First-principles data

r²SCAN+SOC predicts that a neutral Ta vacancy defect in Ta₄Al₅ in I4/mmm (27-site supercell, μ_Ta at the Ta-rich limit) (remark: doubtful: it includes the strain energy of another functional's geometry) has an energy of formation of 2.31 eV. DFT (PBEsol) predicts that a neutral C vacancy (site 1 of 2) in GeSi11C2 in Cm (28-atom cell, from the pure elements) (remark: doubtful: a label or description may not fit the structure that was computed) has an energy of formation of 0.48 eV. r²SCAN+SOC gives a (1 1 0)-oriented Pt₄AgZn₅ surface in P4/mmm (thickness t = 8.0 Å) a density of states N(E) averaged over approximately EF ± 0.2 eV of 0.380 states/eV per atom. HSE06 hybrid DFT gives Hg₄BiS₂Cl₅ in P2₁ (remark: doubtful: it includes the strain energy of another functional's geometry) a ΔHf of -0.65 eV/atom. r²SCAN+SOC gives a neutral Zn vacancy defect in Mg₃Y₃Zn₂Al in P31m (27-atom host supercell) a density of states N(E) averaged over approximately EF ± 0.4 eV of 0.655 states/eV per atom. MACE-MPA-0 (machine-learned potential) predicts that CsCuO in I4/mmm has a bulk modulus B of 25 GPa. rVV10 gives Ge at the Sn position (site 2 of 2) in Sn₂PtS₃Se₃ in P3m1 (substitution level 1/8) a substitution energy of 0.72 eV. BEEF-vdW gives Y4Rh3Pt in P4/mmm a density of states N(E) averaged over approximately EF ± 0.4 eV of 0.506 states/eV per atom. DFT-LDA gives a neutral Ge vacancy defect in NaGeCl₃ in R3c (vs. pure elements, 30 atoms/cell) (remark: doubtful: it includes the strain energy of another functional's geometry) an energy of formation of 1.30 eV. DFT (PBEsol) gives Pt2Au2Mg3Ag in R-3m (remark: doubtful) a density of states N(E) averaged over approximately EF ± 0.4 eV of 0.409 states/eV per atom. HSE06 hybrid DFT gives a (1 1 0)-oriented Cu₃AsSe₄ surface in Pmn2₁ (thickness t = 10.1 Å) a work function Φ of 5.84 eV. MVS gives a (1 0 0)-oriented RhPt₈Pd₂ surface in C2/m (thickness t = 13.6 Å) a work function Φ of 4.80 eV. DFT (PBEsol) predicts that Ba₂Hf₃O₈ in C2/m (remark: doubtful) has a direction-averaged hole mass mh (harmonic mean) of 2.624 m_e. DFT-LDA predicts that Si at the P position (site 5 of 6) in GaAl₆NP₆ in Cm (substitution level 1/18) has a calculated largest eigenvalue gap in the neighborhood of the Fermi level of 0.449 eV and a calculated energy gap between occupied and unoccupied states of 0.000 eV. rev-vdW-DF2 predicts that Ta₅NbMo₆ in Immm has a density of states N(E) averaged over approximately EF ± 0.4 eV of 0.752 states/eV per atom. DFT-LDA gives neutral antisite Ca on the Ba sublattice in BaCaCuAl in R3m (28-atom host supercell) a density of states N(E) averaged over approximately EF ± 0.4 eV of 0.927 states/eV per atom. DFT (PBEsol) gives P substituting for S (next to 2 Ca and 4 Ge) in Ca3GeS4 in Pmm2 (1 in 16) a substitution energy of 1.79 eV. r2SCAN meta-GGA gives Mo₂Ru₅Co in P4/mmm a calculated electronic band gap of 0.00 eV. DFT (PBEsol) gives a neutral He interstitial in La3Te4 in I-43d (28-atom cell, Te-rich) an energy of formation of 1.26 eV. r2SCAN meta-GGA gives Rh substituting for Mo in D019 MoCo3 in P63/mmc (1 in 6) (remark: doubtful: it includes the strain energy of another functional's geometry) a substitution energy of 0.27 eV. DFT-LDA predicts that Ga at the In position (next to 2 N and 2 P) in In₃NP₂ in I-4m2 (substitution level 1/15) (remark: doubtful: it includes the strain energy of another functional's geometry) has a substitution energy of -0.39 eV. r2SCAN meta-GGA gives ordered In₀.₂₅Al₀.₇₅Sb in R3m a ΔHf of -0.24 eV/atom. SOGGA predicts that MgSbAs in Cmc21 (remark: doubtful: it includes the strain energy of another functional's geometry) has a ΔHf of -0.16 eV/atom. r²SCAN+SOC gives a (1 1 0)-oriented BaY₄In₅ surface in P4/mmm (thickness t = 8.0 Å) a surface energy of 0.81 J m⁻². r2SCAN meta-GGA gives ordered RhIn₀.₂Al₀.₈ in P4/mmm a mean atomic volume of 13.9 Å³ per atom. MACE-MPA-0 (machine-learned potential) predicts that a neutral Hg vacancy defect in CsRbHgTe in F-43m (vs. pure elements, 32 atoms/cell) has an energy of formation of -0.04 eV. DFT-LDA predicts that W at the Sn position in Cu3Au-type Pt₃Sn (substitution level 1/8) has a density of states N(E) averaged over approximately EF ± 0.4 eV of 0.486 states/eV per atom. HISS predicts that a (11-20)-oriented TaNbInC surface in P-6m2 (thickness t = 7.9 Å) has a calculated electronic band gap of 0.00 eV. PET-MAD-S 1.6 (machine-learned potential) predicts that ZrTa2WC4 in I-4m2 has a ΔHf of -0.56 eV/atom. HSE06 hybrid DFT predicts that Sn₂PbCd₂S₅ in C2/m (remark: doubtful: the cell and its end members may not have kept one structure) has a mixing energy relative to Pb₃Cd₂S₅ and Sn₃Cd₂S₅ in the C2/m structure of -1.044 meV atom⁻¹. PBEsol+DMFT predicts that ScCr2Te4 in C2/m has a maximum dynamically screened moment of a d shell in the paramagnetic state of 3.584 μ_B and a largest instantaneous d-electron local moment of 3.772 μ_B. r2SCAN meta-GGA predicts that Co₄CuAl₅ in C2/m has a mean atomic volume of 11.6 Å³ per atom.